First-principles data

Formula, Symmetry, System, Method, Remark, Mean density of states in a window of roughly ±0.2 eV centred on E_F [states/eV per atom]
L10 NiCu, P4/mmm, "(110) surface plane, 14.0 Å thin film", PBEsol, doubtful, 1.312